First-principles data

compound	symmetry	theory	remark	enthalpy of mixing ΔH_mix from the Cm end members Ge3Sb2Se3Te3 and Ge3Sb2S3Te3 [meV/atom]
Ge3Sb2Se2STe3	Cm	PET-MAD-S 1.6 (machine-learned potential)	doubtful: the cell and its end members may not have kept one structure	7.348